Computed values

Nb3Mo2Rh (Cmmm) by r²SCAN -> EFG tensor eigenvalue Vzz for Rh -2.63 ×10²¹ V/m², asymmetry parameter η of the Rh EFG tensor 0.10